Simulation summary

1. Ba6Pt2PdAu (space group R3), neutral Pd-on-Pt antisite (site 1 of 2), 30-atom cell: HSE density of states within about 0.4 eV of the Fermi energy 0.522 states/eV per atom
2. tetragonal C1 N4 Ti8 (space group P-4m2), W_Ti center (site 1 of 4), 1 in 16: LDA density of states within about 0.4 eV of the Fermi energy 0.559 states/eV per atom
3. tetragonal Hf1 Zn3 Zr12 (space group P4/mmm), neutral Hf_Zr center (site 1 of 5), 32-atom cell, from the pure elements: PET-OMAD-S (machine-learned potential) E_f 0.01 eV
4. CaAuF4 (space group I4/mcm): r²SCAN (remark: doubtful: the average over energy may be far from the value at the Fermi level itself, and can even change the other way) density of states within about 0.4 eV of the Fermi energy 0.431 states/eV per atom
5. hexagonal chromium nitride (CrN) (space group P63/mmc), (11-20) facet, 5.3 Å film: LDA net magnetization 0.16 μB per atom
6. orthorhombic Cl4 Cs1 Cu2 Tl1 (space group I222): HSE a-axis lattice constant 7.568 Å, b-axis lattice constant 7.998 Å, unit cell dimension c 8.740 Å, mass density 3.805 g cm⁻³, mean nearest-neighbor separation 2.443 Å, smallest interatomic separation 2.121 Å
7. tetragonal Ba1 Cu2 O4 (space group I41/a), Cl_O center, 1 in 16: r²SCAN substitution energy E_sub 0.91 eV
8. (010) orthorhombic Cl2 Si1 Sr3 surface (space group Immm), 13.2 Å film: r²SCAN conduction band minimum below the vacuum level 1.29 eV
9. monoclinic Ba1 Co1 O8 Te2 (space group C2/m): HSE cell volume per atom 16.8 Å3/atom
10. PdF4 (space group Fdd2), (100) surface, 13.8 Å film: HISS (remark: doubtful: the k-points may have missed a band edge, or a crossing of bands) ionization potential (IP) 11.10 eV
11. monoclinic B4 Mo2 Zr1 (space group C2/m), Ta_Mo center, 1 in 10: GGA-PBEsol substitution energy E_sub -0.83 eV
12. orthorhombic Al5 Co2 Ni2 Ru1 (space group Amm2): vdW-DF2 net magnetization 0.03 μB per atom
13. lithium bromide (LiBr), film, in (11-20) orientation,, about 8 Å thick, with F for the outermost Br: HSE conduction band minimum below the vacuum level 1.18 eV
14. Ta2AgF12 (space group P-1): LDA calculated E_gap 0.00 eV
15. monoclinic Mo3 S1 Se6 Te1 V1 (space group Pm): r²SCAN density of states within about 0.4 eV of the Fermi energy 0.357 states/eV per atom
16. monoclinic Ag6 Al1 Mg5 (space group C2/m), Mn_Mg center (site 3 of 3), 1 in 10: r²SCAN a-axis lattice constant 7.997 Å, b-axis lattice constant 13.90 Å, unit cell dimension c 4.635 Å, mean dopant-site bond length (CN = 14) 3.017 Å, lattice volume change on a per-atom basis -0.632 %